1. (Li, In)-codoped ZnO in the rocksalt structure (8.33% and 8.33% of cation sites, respectively), stress-free, one quasi-random Zn40Li4In4O48 cell: HSE06 on r2SCAN+rVV10 geometries (remark: not checked against measurements) valence band offset relative to the wurtzite phase (anion-aligned) -0.13 eV, conduction band minimum relative to that of the wurtzite phase, anion-aligned 0.49 eV
2. the gas-phase dissociative electron attachment e⁻ + B(SiMe3)Cl2 → BCl2⁻ + SiMe3: r2SCAN-D4//ωB97X-D3(BJ) (remark: not checked against measurements) 0 K thermochemical threshold energy 2.42 eV